[PW6B95-D3(BJ)//ωB97X-D3(BJ)] reactant complex of the gas-phase abstraction MoH2(EtCp)2 + O → MoH(EtCp)2 + OH, total spin 1 (remark: not checked against measurements): enthalpy change from the free reactants at 298 K = -128.4 kJ/mol